Computed values

Within dielectric-dependent range-separated hybrid r2SCAN, isolated silicon adatom on an unsupported 2H-MoSe₂ monolayer (remark: the defect holds the carrier little better than the perfect sheet does; the same atoms are lower as another defect; such values missed their lab check) is found to have a trap level Et − Ev (0/−) of 2.46 eV, a trap depth Ec − Et (0/−) of -0.02 eV and a (0/-1) transition level referenced to vacuum of -3.53 eV.